Computed values

Within HSE06, a cobalt-for-nickel substitution (CoNi) (site 2 of 3) in Fe3Pt2Ni5 (P4/mmm) (20% Co doping) is found to have a density of states N(E) averaged over approximately E_F ± 0.4 eV of 0.359 states/eV per atom, a spin polarization near E_F of -36.06 %, a total spin moment per cell of 15.72 μB and a largest local magnetic moment (spin contribution) of 3.392 μB.
a (11-20)-oriented Al2B3P4As surface (R3m) (5.2 Å thick film) was studied in r2SCAN+D4 (remark: doubtful: the gap is so narrow that the bands may be crossed or inverted), where its calculated smallest direct gap equals 0.017 eV.
Neutral hydrogen at an interstitial site (H_{i}) in Ta4VCrC4 (R-3m) (40-site supercell) was studied in r2SCAN, where its density of states N(E) averaged over approximately E_F ± 0.4 eV equals 0.383 states/eV per atom, its spin polarization near E_F equals 16.01 %, its total spin moment per cell equals 8.498 μB and its largest local magnetic moment (spin contribution) equals 2.157 μB.
La2Ni2GeSi (P-6m2) was studied in HISS, where its calculated VBM–CBM gap equals 0.00 eV.
Within GW (G0W0 from r2SCAN), InSiTe3 (P-31m) is found to have a calculated smallest direct gap of 1.340 eV.
A neutral gallium vacancy (VGa) in In2GaN3 (P31m) (36-site supercell) was studied in BLYP+D3, where its total spin moment per cell equals 3 μB and its largest local magnetic moment (spin contribution) equals 0.626 μB.
Within r2SCAN, Ru substituting for Zr in ZrGeO4 (C2/c) (1 in 4) is found to have a length of lattice vector a of 6.825 angstrom, a lattice constant b of 10.71 angstrom, a lattice parameter c of 4.910 angstrom, an avg. dopant–NN distance (8 neighbors) of 2.250 angstrom and a change in cell volume per atom of 0.134 %.
A calcium-for-sodium substitution (CaNa) in tugtupite (Na4BeAlSi4O12Cl) (1 in every 8 substituted) was studied in HSE06, where its calculated widest gap in the density of states around E_F equals 6.092 eV and its calculated E_LUMO − E_HOMO equals 0.000 eV.
ordered Ga0.6Al0.4P0.6Sb0.4 (Imm2) was studied in SevenNet-0 (machine-learned potential), where its lowest zone-center optical phonon frequency (negative if imaginary) equals 44.80 cm^-1.
W substituting for Sc in Heusler ScCu2Ga (Fm-3m) (1 in 8) was studied in BLYP (remark: doubtful: it includes the strain energy of another functional's geometry), where its substitutional energy equals 2.85 eV.
Within HSE06, the (100) surface of ZnGeO3 (Pnma) (10.1 Å film) is found to have an ionisation energy of 7.65 eV.
Within HSEsol, Ca2AuZn4Si3 (P-4m2) is found to have a density of states N(E) averaged over approximately E_F ± 0.4 eV of 0.201 states/eV per atom.
Within SevenNet-l3i5 (machine-learned potential), La2AgAu (Pmn21) is found to have a bulk modulus K of 55 GPa.
Within PBEsol, a (100)-oriented BaAg2Sn2 surface (I4/mmm) (9.6 Å thick film) is found to have a density of states N(E) averaged over approximately E_F ± 0.2 eV of 0.467 states/eV per atom.
Within LDA, Ir5Rh4Co (P4/mmm) is found to have a density of states N(E) averaged over approximately E_F ± 0.4 eV of 1.244 states/eV per atom, a spin polarization near E_F of -2.36 % and a largest local magnetic moment (spin contribution) of 1.025 μB.
A zirconium-for-calcium substitution (ZrCa) in CaRuNiSi2 (I-4m2) (1 in every 5 substituted) was studied in r2SCAN+SOC, where its density of states N(E) averaged over approximately E_F ± 0.4 eV equals 0.415 states/eV per atom.